[PET-OMat-S (machine-learned potential)] RbTcF₆ (Fm-3m), +2% isotropic strain within the (110) plane: energy relative to the unstrained structure = 1.173 meV atom⁻¹, mean in-plane stress (negative in compression) = 0.341 GPa
[SevenNet-l3i5 (machine-learned potential)] BaCu₂SiTe₃Se (Cm): formation energy = -0.52 eV/atom
[GGA-PBEsol] CuZnHgBS4 (I-4): electron effective mass m* = 0.17 m_e
[r²SCAN] Ca₂HfVSb₄ (P2/m), with the lattice vectors of Ca₂HfZrSb₄: frequency of the lowest Γ-point optical mode (negative values denote imaginary frequencies) = 57.46 1/cm
[HSE] SrAg4Sb2 (R-3m): calculated E_gap = 0.00 eV
[GGA-PBEsol] BaLiMg₂ (P4/mmm): ρ_calc = 2.546 g/cm^3, mean nearest-neighbor separation = 3.454 angstrom, cell parameter a = 5.845 angstrom, unit-cell edge length c = 3.683 angstrom, average nearest-neighbor distance at the 8-coordinate Li site = 3.454 angstrom
[HSE] Li₂MgHfSe₄ (P2/m): calculated minimum direct band gap = 1.508 eV, hole effective mass (harmonic mean over directions) = 0.410 m_e
[r²SCAN] Si₄GeSn₃ (Cm): volume = 25.6 A^3/atom